DFT results

Task: estimate the DFT-r2SCAN result for Fe2Co3Ga (space group P-3m1, No. 164) (remark: 58% if the elements aren't told apart).
Answer: surface area fraction of the dominant form on the equilibrium crystal shape 30 %

Task: estimate the the study of doping limits (r2SCAN+rVV10, against HSE06's band edges) result for GaSe (space group P-6m2).
Answer: VBM-referenced Fermi energy at the hole-doping limit -0.85 eV

Q: What does DFT-r2SCAN give for Cu at infinite dilution in body-centered cubic Mo?
A: The solution enthalpy ΔH_sol of copper is 1.12 eV, the ΔH_sol(Cu) at saturation is 1.12 eV, the volume change per Cu solute atom is -3.2 Å3 and the ΔH_sol(saturation) − ΔH_sol(elemental reference) is 0.00 eV.

Task: estimate the DFT-HSE06 result for La3TiO6 (space group Cmc2_1, No. 36).
Answer: max. atomic moment 0.63 μ_B and Js 0.07 T

Q: What does DFT-HSE06 give for Cd3Se2S (space group Cc)?
A: The magnetization M is 0.00 Bohr magnetons per atom.

Q: What does DFT-r2SCAN give for Fe4Ni5Zn (space group Pmmm, No. 47)?
A: The elongation of the crystal's equilibrium form is 1.04, the Wulff shape flatness is 1.08, the Wulff-averaged surface energy is 2.20 J/m2, the energy of formation of a 5 nm nanocrystal is 0.085 eV per atom and the Wulff shape sphericity Ψ is 0.93.

Task: estimate the DFT-r2SCAN result for the (102) surface of NbNi3 (space group Pmmn) (no spin).
Answer: work function φ 4.67 eV

Q: What does r2SCAN+rVV10 give for the (100) facet of CO (space group Pnma, No. 62)?
A: The surface formation energy is 0.05 J/m2.

Q: What does DFT-r2SCAN give for Cs2Ga2Sb2O7 (space group P-3m1, No. 164)?
A: The ΔEf is -1.83 eV per atom.

Task: estimate the DFT-r2SCAN result for Hf3Ru3SiAs2 (space group P-62m).
Answer: magnetization M 0.00 Bohr magnetons per atom

Q: What does DFT-r2SCAN give for ZrHg (space group P4/mmm, No. 123) (remark: the magnetic order is undecided)?
A: The magnetization M is 0.00 Bohr magnetons per atom.

Task: estimate the HSE06+TS (on r2SCAN+D4's structures) result for I-phase Cu2MoS4 (scheme: MBD-FI, parts: layers).
Answer: interlayer binding energy at the HSE06+TS level 26.8 meV Å⁻²

Q: What does DFT-r2SCAN give for ScTi4N6 (space group C2/m, No. 12)?
A: The modulus of elasticity in shear is 165 GPa and the tensile modulus is 398 GPa.

Task: estimate the DFT-r2SCAN result for the (100) facet of La3Ni2Ga3 (space group C2/m, No. 12) (without spin polarization).
Answer: surface formation energy 0.73 J/m2

Task: estimate the DFT-r2SCAN result for Pd2Bi (space group I4/mmm, No. 139).
Answer: atomic volume 18.6 Å³/atom

Task: estimate the DFT-r2SCAN result for Nb4CrSi3 (space group I4/mcm, No. 140).
Answer: modulus of elasticity in shear 114 GPa and tensile modulus 283 GPa